{"compound": "Mn substituting for Ni at the Σ3 (111)[11̄0] symmetric tilt grain boundary in CsCl-type NiAl", "system": "areal solute density 3.52 atoms/nm²", "method": "r2SCAN meta-GGA", "nearest-neighbor Mn-Al distance (shortest) [Å]": 2.55, "nearest-neighbor Mn-Ni distance (shortest) [Å]": 2.68, "net Bader charge of the Mn solute atom [e]": -0.29, "grain boundary expansion relative to the clean boundary, measured along the boundary normal [Å]": 0.07, "manganese solute magnetic moment [Bohr magnetons]": 3.22}